DFT results

bare monoclinic HfO2(001), surface Hf atom (bonded to 6 O; 0.8 Å below the adsorbate-free surface's top heavy atom) beside reacted HF (split into F (on Hf) and H (on O)), coverage 0.95 per nm² / HSE06 ΔSCF on r2SCAN+rVV10 geometries (remark: its lab check passed, but had no case like this; the surface is metastable, as it has a lower form; other products may be lower; less sure for a transition metal in a compound) / XPS chemical shift of Hf 4f7/2 from the substrate component: 0.09 eV